Simulation summary

crystal & symmetry & case & method & remark & result \\
\hline
low quartz (silica) & - & Zr-S pair ($\mathrm{Zr_{Si}}$–$\mathrm{S_{O}}$), spin state with total moment 1 μB for defect charge +3 and 0 μB for defect charge +2, metastable form of the defect at charge +3 & HSE06 hybrid DFT & it has rearranged away from the named sites; an unsure charge correction & mass-weighted displacement ΔQ between the charge states (+3/+2) 3.23 amu^½ Å; largest displacement of an atom between the charge states (+3/+2) 0.35 Å \\
wurtzite GaN & P63mc & As on N's site next to F on N's site, net spin 0 μB at charge +2 and 1 μB at charge +1, in a metastable form at charge +2 & r2SCAN meta-GGA & one charge is never the lowest (negative U) & mass-weighted displacement ΔQ between the charge states (+2/+1) 4.47 amu^½ Å; largest displacement of an atom between the charge states (+2/+1) 0.58 Å \\